GeSiO4 (P3121)
functional: Meep, on r2SCAN with the gap of HSE06
WGP extinction ratio at 193 nm: 0.0 dB
transmission of the wire grid at 193 nm: 97 %

Dy2CoGa6 (Fm-3m, No. 225)
functional: Meep, on r2SCAN
WGP extinction ratio at 193 nm: 16.6 dB
transmission of the wire grid at 193 nm: 34 %

CuAlBr4 (P-42c)
functional: Meep, on r2SCAN with the gap of HSE06
WGP extinction ratio at 193 nm: 6.9 dB
transmission of the wire grid at 193 nm: 65 %

Cu3NiO(PO4)2 (P21/c)
functional: Meep, on r2SCAN+U with the gap of HSE06
WGP extinction ratio at 193 nm: 5.8 dB
transmission of the wire grid at 193 nm: 64 %

Mg2SiO4 (Cmc21, No. 36)
functional: Meep, on r2SCAN with the gap of HSE06
WGP extinction ratio at 193 nm: 0.0 dB
transmission of the wire grid at 193 nm: 96 %

Na2FeF5 (C2/c, No. 15)
functional: Meep, on r2SCAN+U with the gap of HSE06
WGP extinction ratio at 193 nm: 8.5 dB
transmission of the wire grid at 193 nm: 53 %

IrO2 (Pa-3, No. 205)
functional: Meep, on r2SCAN
WGP extinction ratio at 193 nm: 30.4 dB
transmission of the wire grid at 193 nm: 26 %

crednerite CuMnO2
functional: Meep, on r2SCAN+U with the gap of HSE06
WGP extinction ratio at 193 nm: 29.8 dB
transmission of the wire grid at 193 nm: 27 %

In2GaAs3 (I-4m2, No. 119), gap: G0W0, wavelength: 193, period: 100, width: 30, height: 150
functional: Meep, on r2SCAN+rVV10 with the gap of G₀W₀@r2SCAN
WGP extinction ratio at 193 nm: 19.5 dB
transmission of the wire grid at 193 nm: 35 %

Cd2InBi5 (Cm)
functional: Meep, on r2SCAN+rVV10
WGP extinction ratio at 193 nm: 4.5 dB
transmission of the wire grid at 193 nm: 27 %

Rb2Au4Cd5 (Fmmm)
functional: Meep, on r2SCAN
WGP extinction ratio at 193 nm: -0.1 dB
transmission of the wire grid at 193 nm: 13 %

Sc3MoN4 (P2/c, No. 13)
functional: Meep, on r2SCAN with the gap of HSE06
WGP extinction ratio at 193 nm: 32.2 dB
transmission of the wire grid at 193 nm: 25 %

LiScGe2O6 (P21/c)
functional: Meep, on r2SCAN with the gap of HSE06
WGP extinction ratio at 193 nm: 4.2 dB
transmission of the wire grid at 193 nm: 75 %

Ni15Zn4Sb (P4/mmm, No. 123)
functional: Meep, on r2SCAN
WGP extinction ratio at 193 nm: 16.3 dB
transmission of the wire grid at 193 nm: 27 %

Tb3CuO6 (P-1, No. 2)
functional: Meep, on r2SCAN+U with the gap of HSE06
WGP extinction ratio at 193 nm: 4.2 dB
transmission of the wire grid at 193 nm: 72 %

LiAg6F12 (R-3, No. 148)
functional: Meep, on r2SCAN
WGP extinction ratio at 193 nm: 3.0 dB
transmission of the wire grid at 193 nm: 69 %

ZnPbBiSb (R3m, No. 160)
functional: Meep, on r2SCAN+rVV10
WGP extinction ratio at 193 nm: 8.2 dB
transmission of the wire grid at 193 nm: 26 %

Hg2Ir2O7 (Fd-3m, No. 227)
functional: Meep, on r2SCAN
WGP extinction ratio at 193 nm: 19.9 dB
transmission of the wire grid at 193 nm: 29 %

SrLa5Bi6 (C2/m, No. 12)
functional: Meep, on r2SCAN+rVV10
WGP extinction ratio at 193 nm: 15.5 dB
transmission of the wire grid at 193 nm: 30 %

Mn2Ga3 (P4/m, No. 83)
functional: Meep, on r2SCAN
WGP extinction ratio at 193 nm: 16.9 dB
transmission of the wire grid at 193 nm: 35 %

Ca2HfO4 (Pbam, No. 55)
functional: Meep, on r2SCAN with the gap of HSE06
WGP extinction ratio at 193 nm: 3.2 dB
transmission of the wire grid at 193 nm: 78 %

GaTaBr8 (Cmcm, No. 63)
functional: Meep, on r2SCAN with the gap of HSE06
WGP extinction ratio at 193 nm: 12.1 dB
transmission of the wire grid at 193 nm: 49 %

Ba2CaC6O6N6 (R-3, No. 148), gap: HSE06, wavelength: 193, period: 100, width: 30, height: 150
functional: an index that was given by hand
remark: with an index that was given by hand
WGP extinction ratio at 193 nm: 15.3 dB
transmission of the wire grid at 193 nm: 42 %
thin-film refractive index (n) at λ = 193 nm: 2.39
thin-film extinction coefficient (k) at λ = 193 nm: 0.48

polar orthorhombic HfO2 (Pca21, No. 29)
functional: Meep, on r2SCAN with the gap of HSE06
WGP extinction ratio at 193 nm: 1.8 dB
transmission of the wire grid at 193 nm: 81 %

CsCl-type MgRh (Pm-3m), gap: HSE06, wavelength: 193, period: 100, width: 30, height: 150
functional: Meep, on PBEsol
WGP extinction ratio at 193 nm: 6.7 dB
transmission of the wire grid at 193 nm: 20 %

Sc3RhZn2 (Cmmm, No. 65), gap: HSE06, wavelength: 193, period: 100, width: 30, height: 150
functional: an index that was given by hand
remark: with an index that was given by hand
WGP extinction ratio at 193 nm: 7.0 dB
transmission of the wire grid at 193 nm: 26 %
thin-film refractive index (n) at λ = 193 nm: 0.65
thin-film extinction coefficient (k) at λ = 193 nm: 2.01

Pb5V3O12 (P63/m, No. 176), gap: HSE06, wavelength: 193, period: 100, width: 30, height: 150
functional: an index that was given by hand
remark: with an index that was given by hand
WGP extinction ratio at 193 nm: 26.4 dB
transmission of the wire grid at 193 nm: 25 %
thin-film refractive index (n) at λ = 193 nm: 2.61
thin-film extinction coefficient (k) at λ = 193 nm: 0.75

DyCuGe (P63mc)
functional: Meep, on r2SCAN
WGP extinction ratio at 193 nm: 18.5 dB
transmission of the wire grid at 193 nm: 30 %

Ca2Cd5 (Ibam, No. 72)
functional: Meep, on r2SCAN
WGP extinction ratio at 193 nm: 1.1 dB
transmission of the wire grid at 193 nm: 19 %

GeSb4S7 (P-3m1, No. 164)
functional: Meep, on r2SCAN with the gap of HSE06
WGP extinction ratio at 193 nm: 12.8 dB
transmission of the wire grid at 193 nm: 26 %

tongbaite (Cr3C2)
functional: Meep, on r2SCAN
WGP extinction ratio at 193 nm: 24.2 dB
transmission of the wire grid at 193 nm: 34 %

Ruddlesden-Popper Ca3Ti2O7
functional: Meep, on r2SCAN with the gap of HSE06
WGP extinction ratio at 193 nm: 26.5 dB
transmission of the wire grid at 193 nm: 29 %